Crystal & Space group & Method & Mass per unit volume [g/cm3] & E$_{compound}$ − E$_{competing}$ phases [meV atom⁻¹] & E$_{coh}$ per atom [eV atom⁻¹] \\
\hline
PdGa$_{2}$O$_{5}$ & C2/m & r2SCAN+rVV10 & 5.77 & 27 & 4.60 \\